Simulation summary

ordered Zn$_{0.5}$Cd$_{0.5}$Mn$_{2}$S$_{4}$ (F$\bar{4}$3m) by DFT (PBEsol) => mean density of states in a window of roughly ±0.4 eV centred on E$_{F}$ 0.651 states/eV per atom, spin polarization P close to the Fermi level -68.56 %, largest local magnetic moment (spin contribution) 2.048 Bohr magnetons
Ti2AuCu (P4mm), (110) surface, 9.0 Å film by DFT (PBEsol) => electron work function 4.47 eV
LaScAl$_{2}$O$_{6}$ (Imm2), (100) surface plane, 10.6 Å thick layer by DFT-LDA (remark: doubtful: it includes the strain energy of another functional's geometry) => specific surface energy 1.54 J/m^2
ordered Cd$_{0.5}$Hg$_{0.5}$Te (P3m1), (11$\bar{2}$0) surface plane, 4.6 Å thick layer by DFT (PBEsol) => VBM depth below vacuum 5.36 eV
Mg3CuCl8 (P2/m), sheet, 1 layer by PBE+D3(BJ) => mean density of states in a window of roughly ±0.2 eV centred on E$_{F}$ 0.398 states/eV per atom, spin polarization P close to the Fermi level -99.04 %, largest local magnetic moment (spin contribution) 0.527 Bohr magnetons
ordered Ga$_{0.25}$Sc$_{0.5}$Al$_{0.25}$N (Pm) by optB88-vdW => m$_{e}$* 0.35 m₀
Pd$_{6}$Si$_{2}$Ge (P$\bar{6}$) by SCAN (remark: doubtful: it includes the strain energy of another functional's geometry) => enthalpy of mixing ΔH$_{mix}$ from the P31m end members Pd$_{2}$Si and Pd$_{2}$Ge -19.75 meV per atom
YGaAl$_{2}$N$_{4}$ (C2/m), (010) surface plane, 4.6 Å thick layer by hybrid DFT (HSE06) => electron work function 4.45 eV